Computed values

Task: estimate the HSE06 result for KAs2BrCl6 in Ima2.
Answer: calculated min. direct gap 4.17 eV

Q: What does PBE give for CrTiN2 in R-3m?
A: The total magnetic moment per atom is 0.5 μ_B/atom.

Task: estimate the r2SCAN+U result for MnCr2TcO6 in R3.
Answer: maximum on-site magnetic moment 4.07 Bohr magnetons, saturation magnetisation μ_0M_s 0.89 T and magnetic energy difference ΔE = E_other − E_FM (lowest-energy other order) -97.1 meV per magnetic atom

Task: estimate the r2SCAN result for Th2Ni2Sn in Cmmm.
Answer: ΔE_f -0.6 eV atom⁻¹